{"compound": "amorphous In2O3", "system": "O atom (bonded to 4 In; 3.07 Å from the defect) at an O vacancy (charge 0; the missing O was bonded to 4 In; nearest metals In at 2.0 Å, In at 2.2 Å, In at 2.5 Å, In at 2.5 Å and In at 3.4 Å)", "method": "LAK on r²SCAN geometries", "remark": "such values missed their lab check; a learned potential made the glass; it may ionize in a larger cell", "¹⁷O NMR quadrupolar coupling parameter C_Q [MHz]": 1.22}
{"compound": "B replacing one Si atom near the interface of the Si4O5N2/Si(001) stack after H addition", "system": "3.5 Å from interface 1 on the Si side", "method": "DFT-HSE06", "remark": "one site in one model; this method missed its lab check", "A_iso(29Si) of the atom with the highest spin population, q = -1 [MHz]": -218.8}
{"compound": "the gas-phase abstraction Ru(cymene)(chd) + CH3 → Ru(cyclo[CH2CHCHCHCHCH])(cymene) + CH4", "system": "chd: 1,3-cyclohexadiene, cymene: p-cymene", "method": "ωB97X-D3(BJ)", "entropy change of the reaction at 298 K and 1 bar [J/(mol K)]": 6.9, "ΔZPVE from reactants to products [kJ mol⁻¹]": 3.2}
{"compound": "(100) face of Si0.5Ge0.5 with a dimer reconstruction of 2×1 periodicity and one chemisorbed hydrogen per dimer atom", "system": "one impact of a neutral 25 eV Ar atom, normal incidence at 0 K, aimed 0.1 Å off the highest Si, the path missing an H 1.4 Å above the top by 0.50 Å and a top-level Si by 0.10 Å", "method": "r²SCAN molecular dynamics", "remark": "one trajectory, not a mean", "maximum depth d_max of Ar below the topmost host atom (negative above it) [Å]": -0.69, "minimum projectile–Ge distance along the trajectory [Å]": 2.65, "minimum projectile–H distance along the trajectory [Å]": 1.70, "minimum projectile–Si distance along the trajectory [Å]": 1.59, "maximum recoil energy Er,max of Si slab atoms [eV]": 14.56, "maximum recoil energy Er,max of Ge slab atoms [eV]": 4.66}
{"compound": "hexagonal BN", "system": "O–O defect pair (O_N–O_N), in the 0 charge state, C1 point group, lattice fixed at experiment", "method": "DFT-r2SCAN", "mean O–B distance over 2 neighbors of the defect O with the longer nearest-B distance [Å]": 1.382, "average distance to 2 neighbouring B atoms from the defect O whose closest B is nearer [Å]": 1.385, "total magnetic moment (spin contribution) [μ_B]": 0}
{"compound": "near-interface Si vacancy in Al2O3/Si(001)", "system": "interface 1, upper Si (001) face/Al2O3, 8.6 Å on the Si side, 4 Si coordination at the site, EF = EV of Si, vs. Si", "method": "DFT-r2SCAN", "remark": "one site in one model; the defect moves or rebonds away from this site; not checked against measurements", "defect formation energy E_f for q = -1 [eV]": 4.32}
{"compound": "Ge(100)-(2×1) with one SH and one H per dimer, all SH on the same side of the dimer row", "system": "reaction S-H* + SiH3(NiPr2) → S-SiH3* + HNiPr2 (first ligand exchange), 1.28 nm² supercell", "method": "transition-state theory on rev-vdW-DF2//r²SCAN+rVV10", "remark": "r2SCAN+rVV10 missed its lab check on barriers", "log10 of the rate constant in s⁻¹ from the adsorbed state at 100 °C": 8.6, "log10 of the rate constant in s⁻¹ from the adsorbed state at 200 °C": 9.3, "log10 of the rate constant in s⁻¹ from the adsorbed state at 300 °C": 9.8, "log10 of the rate constant in s⁻¹ from the adsorbed state at 400 °C": 10.1}
{"compound": "copper (111) (clean starting surface, added fluorine coverage 6.1 nm⁻²)", "system": "recoil ejection of F from the surface, fluorine at the very top of the slab, attached through 3 F–Cu bonds, recoiling perpendicularly outward, 0 K, 0.66 nm² cell", "method": "PBEsol on r²SCAN geometries", "remark": "the same calculation in r2SCAN missed its lab check on differences between elements' cohesive energies", "unrelaxed binding energy of F (cost of removal as a neutral atom, all atoms fixed) [eV]": 4.28}
{"compound": "H_i near the a-Al2O3/1L-MoS2 interface", "system": "depth 0.1 Å in 1L-MoS2 (from interface 2), 1 O neighbours at q = +1, 1 Al neighbours at q = -1", "method": "HISS", "remark": "one site in one model; one charge is only metastable; includes a wider rearrangement of the stack; not converged with the cell's size; its depth differs with its charge; the same calculation in HSE06 missed its lab check", "trap energy above the valence band of 1L MoS2, +1/0 transition [eV]": 4.30}
{"compound": "amorphous indium gallium oxide with an atomic In:Ga ratio of 1:2", "system": "In atom (bonded to 5 O; 3.76 Å from the defect) at an O vacancy holding one H (charge -1; as H on metal; the missing O was bonded to 3 In and 1 Ga; nearest metals Ga at 1.8 Å, In at 2.2 Å, In at 2.4 Å, In at 2.7 Å and Ga at 2.8 Å)", "method": "DFT-r2SCAN", "remark": "such values missed their lab check, which had only other elements; a learned potential made the glass; metals trap two of the electrons, and in HSE06 such forms are almost never as stable as charge +1; includes a lasting rearrangement of the glass", "¹¹⁵In quadrupolar coupling constant C_Q [MHz]": -231, "asymmetry parameter of the nuclear quadrupole interaction": 0.89}
{"compound": "pristine m-HfO2(-111) surface", "system": "band of the antisymmetric deformation of CH3 bonded to N (8 modes per cell) at the reacting site after the step SiMe2(NMe2)2 → SiMe2(NMe2)* + NMe2*, 1.3 nm² surface cell", "method": "DFT-PBEsol", "remark": "such values missed their lab check in r2SCAN+rVV10; the product may have lower forms", "harmonic freq. (intensity-weighted avg.) [cm^-1]": 1417}
{"compound": "diamond cubic Si", "space_group": "Fd-3m", "system": "S on Si's site next to Se on Si's site, charge +1, C3v symmetry", "method": "HSE06 at r²SCAN's lattice", "S–Si separation averaged over 3 neighbours of the defect's sulfur atom (64-site supercell, single-k-point sampling) [Å]": 2.284}
{"compound": "Al(acac) adsorbed on Al/Ru-terminated RuAl(110)", "system": "acac: acetylacetonate", "method": "rev-vdW-DF2", "q_Bader(ads) [e]": 1.06, "ΔΦ_ads at an area of 1.01 nm² per adsorbate [eV]": -1.33, "highest harmonic vibrational frequency of the adsorbate [cm^-1]": 3119}
{"compound": "reaction Co(Me-amd)2* → Co(Me-amd)* + Me-amd* on Si-terminated CoSi2(111) precovered with 6.1 Co per nm²", "system": "1.49 nm² cell, Me-amd: N,N'-dimethylacetamidinate", "method": "harmonic transition-state theory on rev-vdW-DF2", "remark": "this method missed its lab check on clean surfaces' barriers; the barrier may be too high, as the path starts above the reactants' lowest state; DFT didn't follow the whole path; may be too fast, as any rise to the separated fragments isn't counted", "log10(kf/s⁻¹) at 200 °C": 5.1, "log10(kf/s⁻¹) at 300 °C": 6.6, "log10(kf/s⁻¹) at 400 °C": 7.7, "log10 γ at 300 °C, γ = reaction probability per gas-surface collision": 0.0}
{"compound": "decomposition Mo(CO)5* → Mo(CO)4* + CO* on MoSi2(110) (tetragonal, Mo/Si-terminated)", "method": "rev-vdW-DF2", "remark": "this method puts whole depositions too far uphill; a pose with a barely broken bond is lower; a ligand is bound by another atom than usual", "ΔrE for separately adsorbed species [eV]": -1.29}
{"compound": "amorphous Ga-Zn oxide (Ga:Zn = 2:1)", "system": "Zn atom (neighbours O at 1.85, 1.93, 2.05 and 2.09 Å; nearest metal Ga at 2.68 Å), defect-free, quenched sample 8", "method": "DFT-r2SCAN", "remark": "not checked against measurements; a learned potential made the glass", "ΔEB(Zn 1s, initial state) with respect to the pristine-film Zn average [eV]": -0.16}
{"compound": "rutile GeO2", "system": "interstitial Sb diffusion, path: the lowest for long-range travel, charge +3", "method": "DFT-PBEsol", "remark": "a rival form or path lies close; not checked against measurements", "ΔP_min, lowest principal value of the transition-state elastic dipole tensor less the orientational average of the ground-state one (P > 0 for expansion) [eV]": -14.7, "intermediate principal component of the activation elastic dipole, saddle point minus orientation-averaged ground state (positive if it expands the crystal) [eV]": 3.0, "max. principal value of the migration dipole tensor, transition state minus orientational average of the ground state (> 0 for expansion) [eV]": 11.6}
{"compound": "zinc-blende AlP", "space_group": "F-43m", "system": "B incorporated on the P sublattice, neutral charge state, spin moment 2 μB, defect density 1×10²⁰ cm⁻³, within the RTA at 300 K", "method": "PBEsol (partly with r²SCAN force constants) + T-matrix and Boltzmann transport", "remark": "the same calculation in r2SCAN missed its lab check; leaves out scattering by the defect's spin or reorientation; rough, as its electronic state depends on the k-points", "phonon frequency at 50% cumulative lattice thermal conductivity [THz]": 2.6, "MFP at the 50% point of the phonon thermal conductivity accumulation function [nm]": 97}
{"compound": "In at the coincidence interface of Ru(0001) with β-Si3N4(0001)", "system": "one solute atom per 1.58 nm², matched at 25:3 surface cells, rotated by 30°, Si3N4 strained by 2.6% and 2.6%", "method": "RPBE", "remark": "not checked against measurements; an idealized interface, with no sites tried inside the Si3N4", "energy change on moving the solute from a substitutional site in bulk Ru to the most stable segregation site [eV]": -1.54}
{"compound": "the aqueous cleavage of the P-O bond of PO(OH)2-OPO(OH)2 (a cluster model of phosphosilicate glass) by H3PO4", "system": "3 further explicit waters, etchant at 1 mol/L, associative path", "method": "PBE0-D3(BJ)/SMD//B3LYP-D4", "remark": "this method missed its lab check", "ΔG‡(25 °C, largest rise from reactants or any earlier minimum) [kJ mol⁻¹]": 113.1, "log10 of the per-bond transition state theory rate in s⁻¹ at 25 °C in 1 M etchant": -7.0}
{"compound": "amorphous phase of In-Ga-Zn-O with 2:3:1 cation stoichiometry", "system": "O atom (bonded to 3 Ga; 2.49 Å from the defect) at interstitial H (charge -1; as H on metal; nearest metals Ga at 1.7 Å, In at 2.2 Å, Ga at 2.8 Å, Zn at 2.9 Å and In at 3.0 Å)", "method": "DFT-r2SCAN", "remark": "not checked against measurements; a learned potential made the glass; usually not the lowest form at this charge; includes a lasting rearrangement of the glass; without the cell's charged background, about 0.2 eV higher per unit of positive charge; with the core hole its sign may differ", "ΔEB(O 1s, initial state) with respect to the pristine-film O average [eV]": 0.19, "O 1s BE shift (initial state only, same atom, defective minus pristine) [eV]": -0.37}
{"compound": "W(110) surface, no adsorbates or surface termination groups", "system": "reaction InMe3 → InMe2* + Me* (dissociative adsorption), 1.13 nm² supercell", "method": "r²SCAN+rVV10", "remark": "this method missed its lab check on barriers; no saddle was found", "energy barrier measured from the start of the path [eV]": 0.00}
{"compound": "surface reaction Al(N(CH3)2)(Cp)(ads) → Al(Cp)(ads) + N(CH3)2(ads) on CoAl(110) with Al/Co termination", "method": "harmonic transition-state theory on RPBE//rev-vdW-DF2", "remark": "an adsorbate's ring lies on the surface, and has nearly left its metal", "log10(kf/s⁻¹) at 200 °C": 3.1, "log10(kf/s⁻¹) at 300 °C": 4.9, "log10(kf/s⁻¹) at 400 °C": 6.2}
{"compound": "interstitial C near SiO2 on the (0001)/(000-1) faces of 4H-SiC, model 3", "system": "1.9 Å into the 4H-SiC from interface 1 (4H-SiC Si face (0001) against SiO2), q=+2 bonding 1 C + 2 Si, q=-2 bonding 4 Si", "method": "DFT-HSE06", "remark": "one site in one model; the defect moves or rebonds away from this site; its depth differs with its charge; this method missed its lab check; includes rebonding", "fixed-geometry 0 → -1 level above the valence-band edge of 4H-SiC [eV]": 2.79, "Franck-Condon shift in the final state of the 0 → -1 charge transition [eV]": 0.72, "fixed-geometry -1 → 0 level above the valence-band edge of 4H-SiC [eV]": 1.45, "Franck-Condon shift in the final state of the -1 → 0 charge transition [eV]": 0.62, "mass-weighted structural difference between the equilibrium geometries in charge states 0 and -1 [amu^½ Å]": 3.2}